DFT results

α-As$_{2}$Se$_{3}$, substitutional C on the As site, site 4e (3 × Se, mean bond length 2.42 Å); r²SCAN+rVV10 with HSE06 band edges (remark: such peaks were too low in GaN; this method missed its lab check on levels); luminescence peak if a centre of charge -1 captures a hole radiatively: 1.24 eV
baddeleyite (ZrO$_{2}$), substitutional In on the Zr site, total magnetization (μB): 2 for q = +1, 1 for q = 0; HSE06 + one-dimensional multiphonon theory (remark: the same atoms are lower as another defect; the host also self-traps holes; from an extrapolated curve; near or past the s-wave limit, so it only shows fast capture; such values missed their lab check badly, and real capture can be far faster); direct multiphonon hole capture cross-section at 300 K, charge state 0: 2.1e-15 cm²; direct multiphonon hole capture cross-section at 150 K, charge state 0: 9.3e-16 cm²; direct multiphonon hole capture cross-section at 450 K, charge state 0: 3.3e-15 cm²; hole trapping coefficient at 300 K via direct multiphonon emission, trap charge state 0 prior to capture: 1.3e-08 cm³/s; E$_{a}$ of the hole-capture cross-section σ$_{p}$(T) around 300 K (initial charge state q = 0): 0.03 eV
formation of AlF$_{2}$* and N(CH$_{3}$)$_{2}$* from Al(N(CH$_{3}$)$_{2}$)F$_{2}$* on the Al$_{3}$Ta(110) surface terminated by aluminum; r²SCAN+rVV10//rev-vdW-DF2 (remark: the same calculation in rev-vdW-DF2 missed its lab check); forward barrier E$_{a}$,fwd, referenced to the adsorbed reactant: 1.18 eV; apparent activation energy relative to the gas-phase reactant: -1.85 eV
the 180° domain wall on (110) in tetragonal BaTiO3, at -1.5% biaxial strain across the polar axis; LDA on r²SCAN+rVV10 geometries (remark: not checked against measurements); E$_{DW}$: 23.7 mJ/m²